Computed values

| compound | case | theory | remark | energy of the initial state relative to the neutral dangling bond alone, H2 in the gas and a hole at the valence edge of Si [eV] |
|---|---|---|---|---|
| Si3≡Si• dangling bond near the SiO2/Si(001) interface, model 3 | 0.8 Å into the Si from interface 2, total charge +1, reaction: Si-H + H on an anion → bare Si + H2 | r2SCAN meta-GGA | one path at one site in one model; the H2 is bound to the site; the reactants have a lower arrangement; the same calculation in HSE06 missed its lab check | 0.44 |